With r2SCAN+rVV10, we obtain for the band of the Si-O stretch of O bonded to Hf and Si (mixed with the Hf-O stretch of O bonded to Hf and Si; one mode per cell) at the reacting site after the step Hf-O-H* + ZrCl4 → Hf-O-ZrCl3* + HCl (earlier: HfCl4 binds at O-H and loses Cl as HCl, then H2O replaces the grafted group's Cl with OH, releasing HCl (three times)) on α-cristobalite SiO2(101) with 4.9 single silanols per nm² (1.6 nm² cell) (remark: not checked against measurements; the product may have lower forms) an integrated IR absorption intensity per cell, polarised along the surface normal of 310 km/mol.